Computed values

Task: estimate the phonons alone in r2SCAN, at 300 K result for Mg3Rh4Al (space group Im-3m, #229) (spin-orbit: if heavy).
Answer: intrinsic (phonon-limited) resistivity ρe-ph at room temperature (r²SCAN plus SOC correction, if any) 4.10 μΩ-cm and electron MFP at room temperature (r²SCAN, incl. SOC correction if any) 25.0 nm

Q: What does DFT-HSE06 give for Cu2HfTe3 (space group C2/m, #12) (remark: without spin-orbit coupling)?
A: The calculated energy gap is 0.29 eV.

Q: What does G0W0 from r2SCAN give for PtSi2 (space group Fm-3m, #225)?
A: The hot-electron lifetime at 2 eV (G0W0) is 10.4 fs, the inelastic mean free path (IMFP) of 2 eV electrons from G₀W₀ is 7.8 nm, the inelastic mean free path (IMFP) of 5 eV electrons from G₀W₀ is 2.9 nm, the τh at 2 eV (G₀W₀) is 14.3 fs and the G0W0 hole inelastic mean free path at 2 eV is 12.1 nm.

Q: What does DFT-r2SCAN give for LiCrO2 (space group Pnma)?
A: The magnetic moment is 0.00 μB per atom.